Compound; Space group; Case; Functional; Remark; Result
orthorhombic TiVSi2; Cmmm; +3% [001] uniaxial strain, lateral dimensions fixed; LDA; -; "DOS within ~0.2 eV of E_F 0.665 states/eV per atom; average Fermi velocity 3.172 10⁵ m/s; strain-induced change in total energy 9.442 meV atom⁻¹; uniaxial normal stress (compression negative) 7.868 GPa"
orthorhombic ordered In0.5Al0.5As0.25Sb0.75; Imm2; at 0.5 gigapascals; PBEsol+D3(BJ); -; DOS within ~0.2 eV of E_F 0.477 states/eV per atom
rhombohedral CoGe; R-3m; -; PBEsol; -; "DOS within ~0.2 eV of E_F 0.821 states/eV per atom; average Fermi velocity 3.478 10⁵ m/s; spin polarisation in the vicinity of the Fermi level -18.77 %; maximum atom-resolved spin moment 0.248 Bohr magnetons"
tetragonal PMnO3; P4mm; at 5 gigapascals; PBE; -; "DOS within ~0.2 eV of E_F 0.404 states/eV per atom; spin polarisation in the vicinity of the Fermi level 6.46 %; maximum atom-resolved spin moment 2.611 Bohr magnetons"
tetragonal Cr2WNbN2; P4mm; -; r2SCAN; doubtful: the average over energy may be far from the value at the Fermi level itself, and can even change the other way; DOS within ~0.2 eV of E_F 0.376 states/eV per atom
tetragonal TiLaO2Te; P4/mmm; -; r²SCAN+rVV10; -; DOS within ~0.2 eV of E_F 0.424 states/eV per atom
tetragonal FeBrCl; P4/nmm; -; WC; doubtful: the result may have an error that comes from the set-up or the analysis; "DOS within ~0.2 eV of E_F 1.778 states/eV per atom; spin polarisation in the vicinity of the Fermi level -99.05 %"
tetragonal Mo2Ti2CN; I-4m2; -; PBE; -; DOS within ~0.2 eV of E_F 0.823 states/eV per atom
rhombohedral BiNbLi2Se6; R-3; at 1.5 gigapascals; PBEsol; -; DOS within ~0.2 eV of E_F 0.560 states/eV per atom
Fe2PtPd3Ni2; Amm2; +3.6% uniaxial strain along [010]; PBE; -; "DOS within ~0.2 eV of E_F 0.758 states/eV per atom; spin polarisation in the vicinity of the Fermi level -60.97 %; maximum atom-resolved spin moment 3.249 Bohr magnetons"
Mn5Co4Ni; P4/mmm; -; PBE; -; "DOS within ~0.2 eV of E_F 0.797 states/eV per atom; spin polarisation in the vicinity of the Fermi level 67.07 %; maximum atom-resolved spin moment 3.135 Bohr magnetons"
hexagonal Bi3GaSc2; P-6m2; -; PBEsol; -; DOS within ~0.2 eV of E_F 0.667 states/eV per atom
Mn2NCl; P-4m2; -; PBEsol; -; "DOS within ~0.2 eV of E_F 0.665 states/eV per atom; average Fermi velocity 2.293 10⁵ m/s; spin polarisation in the vicinity of the Fermi level -52.45 %"
monoclinic Sn2Au2Ag3Pd; Pm; -0.5% biaxial strain parallel to (010); LDA; -; DOS within ~0.2 eV of E_F 0.307 states/eV per atom
monoclinic NiPtTa2Si4; Pm; -; PBEsol; -; DOS within ~0.2 eV of E_F 0.505 states/eV per atom
Ni2ZnPb; Fm-3m; on the lattice of Ni2ZnGe; revPBE; -; "DOS within ~0.2 eV of E_F 0.405 states/eV per atom; average Fermi velocity 7.721 10⁵ m/s; maximum atom-resolved spin moment 0.000 Bohr magnetons"
monoclinic ordered Ba0.5Sr0.5Ga4; C2/m; under uniaxial strain of +2% in the [100] direction; SCAN; -; DOS within ~0.2 eV of E_F 0.236 states/eV per atom
tetragonal Pb2CGe; P-4m2; -; PBE; -; "DOS within ~0.2 eV of E_F 0.363 states/eV per atom; average Fermi velocity 4.097 10⁵ m/s"
Sn2SSe; C2/m; on the lattice of Ge2SSe; PW91; doubtful; DOS within ~0.2 eV of E_F 0.035 states/eV per atom
tetragonal LiInO; P4/mmm; +1% biaxial strain parallel to (001); LDA; -; "DOS within ~0.2 eV of E_F 0.153 states/eV per atom; strain-induced change in total energy 1.404 meV atom⁻¹; half-trace of the in-plane stress tensor (compression negative) 1.688 GPa"
hexagonal MoZrN2; P-6m2; -0.75% biaxial strain parallel to (0001); PBEsol; -; "DOS within ~0.2 eV of E_F 0.265 states/eV per atom; strain-induced change in total energy 2.588 meV atom⁻¹; half-trace of the in-plane stress tensor (compression negative) -4.611 GPa"
orthorhombic Zn2CuAuSi2; F222; -; vdW-DF; -; DOS within ~0.2 eV of E_F 0.332 states/eV per atom
monoclinic SbTaS4; Cm; -; PBE+D3(BJ); -; DOS within ~0.2 eV of E_F 0.218 states/eV per atom
cubic Co2ZnGe; Fm-3m; keeping the FeCo2Ge lattice; PBE; -; "DOS within ~0.2 eV of E_F 0.654 states/eV per atom; average Fermi velocity 2.585 10⁵ m/s; maximum atom-resolved spin moment 0.035 Bohr magnetons"
NaCl-type ZrSe; -; -; TPSS; -; "DOS within ~0.2 eV of E_F 0.780 states/eV per atom; average Fermi velocity 6.657 10⁵ m/s"
monoclinic Pt5Mo; Cm; -; PBE; -; DOS within ~0.2 eV of E_F 0.966 states/eV per atom
tetragonal NbHfC2; P4/mmm; +3% biaxial strain parallel to (001); PBEsol; -; "DOS within ~0.2 eV of E_F 0.304 states/eV per atom; average Fermi velocity 7.043 10⁵ m/s; strain-induced change in total energy 40.88 meV atom⁻¹; half-trace of the in-plane stress tensor (compression negative) 17.36 GPa"
fcc ScH2; -; +2% biaxial strain parallel to (001); r2SCAN; -; "DOS within ~0.2 eV of E_F 0.231 states/eV per atom; average Fermi velocity 5.788 10⁵ m/s; strain-induced change in total energy 4.213 meV atom⁻¹; half-trace of the in-plane stress tensor (compression negative) 3.805 GPa"
trigonal Ta3B2Si; P-3m1; under uniaxial strain of +0.8% in the [0001] direction; LDA; -; "DOS within ~0.2 eV of E_F 0.383 states/eV per atom; strain-induced change in total energy 0.345 meV atom⁻¹; uniaxial normal stress (compression negative) 1.383 GPa"
cubic AlMn3Ir4; Im-3m; -; PBE; -; "DOS within ~0.2 eV of E_F 0.644 states/eV per atom; spin polarisation in the vicinity of the Fermi level 90.61 %; maximum atom-resolved spin moment 3.296 Bohr magnetons"
rhombohedral HfTiCSi; R3m; at 6 gigapascals; r2SCAN; -; "DOS within ~0.2 eV of E_F 0.353 states/eV per atom; average Fermi velocity 5.424 10⁵ m/s"
monoclinic ordered Zr0.25Ti0.75Si; Pm; under biaxial strain of +1% in the (001) plane, other dimensions fixed; r2SCAN; -; "DOS within ~0.2 eV of E_F 0.285 states/eV per atom; strain-induced change in total energy 3.139 meV atom⁻¹; half-trace of the in-plane stress tensor (compression negative) 3.531 GPa"